Simulation summary

Compound; System; Theory; Remark; net Hf atom uptake per ALD cycle at 100 °C [atoms/nm²]; net Si atom uptake per ALD cycle at 100 °C [atoms/nm²]; net Hf atom uptake per ALD cycle at 200 °C [atoms/nm²]; net Si atom uptake per ALD cycle at 200 °C [atoms/nm²]; net Hf atom uptake per ALD cycle at 300 °C [atoms/nm²]; net Si atom uptake per ALD cycle at 300 °C [atoms/nm²]
thermal ALD of HfSi on Si-terminated HfSi(210) (axes b < c < a) from Hf(CH3O)(MeCp)2(CH3), then SiH3CH3; doses: 10 Pa for 2 s then 100 Pa for 10 s, with 5 s purges; a mean-field microkinetic model on r²SCAN+rVV10//rev-vdW-DF2 (worse than guessing on published processes); "this model missed its lab check; the model has no sink for the precursor's carbon, so any that stays limits growth; no growth of HfSi, with solid SiC favoured; that may be false, as this functional puts deposition too far uphill"; 0.00; 0.00; 0.00; 0.00; 0.00; 0.00